Computed values

- ScAlF6 (space group Fm-3m, No. 225): GGA-PBEsol (remark: doubtful) hole mass (harmonic mean over directions) 2.965 m_e
- SnGe4Si (space group Imm2, No. 44), pressurized to 4.5 GPa: MS2 theoretical band gap 0.4 eV
- NaLi2Nb3O6 (space group Cm, No. 8): GAM lowest optical phonon at the zone centre (negative if imaginary) 144.0 cm⁻¹
- Mo2Cu (space group I4/mmm, No. 139): WC density of states within about 0.2 eV of the Fermi level 1.079 states/eV per atom, mean Fermi velocity 2.643 10⁵ m/s